Calculated properties

crystal	symmetry	functional	energy separation to the next valence band of the same spin [eV]
6H hexagonal perovskite Ba3Cr2MoO9	-	r2SCAN+U	0.00
purpurite (MnPO4)	-	r2SCAN+U	0.05
CaVSeO6	P-31c	DFT (r2SCAN)	0.00
Tl2InCrCl6	R-3	r2SCAN+U+rVV10	0.01